Simulation summary

Formula  Functional  Computed Eg (direct) [eV]  lab value
nitratine (NaNO3)  HSE03  4.970  -
B1 CdS  PBE0@PBE  3.589  CdS (wurtzite, P63mc): band gap = 2.41 eV (direct)